(010) MnNiP surface (Pnma, #62), 6.9 Å thin film
functional: DFT-LDA
density of electronic states g(E) within roughly 0.2 eV on either side of the Fermi level: 0.853 states/eV per atom
degree of spin polarisation around EF: -32.59 %
highest spin moment of any atom: 2.226 μB

LiIr (P-6m2), (11-20) surface, 5.3 Å film
functional: SevenNet-l3i5 (machine-learned potential)
specific surface energy: 2.1 J/m^2

LaSi2TaO8 (I-4m2, #119)
functional: DFT (PBEsol)
cell parameter a: 6.882 angstrom
lattice parameter c: 5.998 angstrom
volumetric mass density: 5.892 g/cc
nearest-neighbor distance averaged over all atoms: 1.751 angstrom
average distance between Si and its 4 nearest neighbours: 1.655 angstrom

Al3GaP3As (Cm, #8)
functional: SevenNet-0 (machine-learned potential)
volume per atom: 22 A^3/atom

BaSrO2, (11-20) film, about 8 Å thick ({110} on the underlying cubic axes), with Pb for the outermost Ba
functional: r2SCAN meta-GGA
theoretical electronic band gap: 3.1 eV

TiSiC2 (R3m)
functional: MACE-MPA-0 (machine-learned potential)
volume per atom: 12 A^3/atom

metallic silver (Ag), (001) face, 8.3 Å thin film
functional: DFT-LDA
density of electronic states g(E) within roughly 0.2 eV on either side of the Fermi level: 0.283 states/eV per atom

stishovite (silicon(IV) oxide), phosphorus substitutional on oxygen (P(O)), 1 out of 16
functional: DFT (PBEsol)
total spin moment ms of the cell: 1 μB
highest spin moment of any atom: 0.399 μB

ε-Cu3Sn (Pmmn), (100) surface, 6.4 Å film
functional: r2SCAN meta-GGA
density of electronic states g(E) within roughly 0.2 eV on either side of the Fermi level: 0.361 states/eV per atom

Cd3CoSeS3 (Amm2)
functional: DFT (PBE)
volume per atom: 25 A^3/atom

Sn2GeSeTe2 (P3m1), (11-20) surface, 6.5 Å film
functional: DFT (PBE)
nearest-neighbor distance averaged over all atoms: 2.740 angstrom
slab thickness d between the centres of the outermost atoms: 4.401 angstrom
minimum nearest-neighbour distance: 2.566 angstrom

(110) WCuAl4 surface (Cmme, #67), 6.7 Å thin film
functional: DFT (PBEsol)
WF: 4.3 eV